Crystal & Space group & System & Theory & Remark & Result \\
\hline
Ga$_5$N$_4$As & Imm2 & - & TASK & - & density of states within about 0.2 eV of the Fermi level 0.030 states/eV per atom \\
ScHfZr$_2$N & P4/mmm & - & MS2 & - & density of states within about 0.2 eV of the Fermi level 0.937 states/eV per atom \\
Pt$_3$TeS$_2$Se$_3$ & Cm & under uniaxial strain of -3% in the [010] direction, other dimensions fixed & vdW-DF3-opt1 & - & density of states within about 0.2 eV of the Fermi level 0.172 states/eV per atom \\
BaPtGa & P63/mmc & on the lattice of SrPtGa & vdW-DF2 & - & density of states within about 0.2 eV of the Fermi level 0.675 states/eV per atom \\
BaAuCuZn & R3m & - & DFT-HSE06 & - & density of states within about 0.2 eV of the Fermi level 0.429 states/eV per atom; mean Fermi velocity 7.059 10⁵ m/s \\
L10 NiPd & P4/mmm & - & TM & - & density of states within about 0.2 eV of the Fermi level 1.394 states/eV per atom; mean Fermi velocity 3.000 10⁵ m/s; spin polarisation near the Fermi level -76.88 %; largest spin moment on one atom 0.806 μB \\
MgZr$_2$Pd$_3$ & P4/mmm & - & HISS & - & density of states within about 0.2 eV of the Fermi level 0.529 states/eV per atom \\
Hf$_3$Si & Pm-3m & - & HSEsol & doubtful & density of states within about 0.2 eV of the Fermi level 0.532 states/eV per atom \\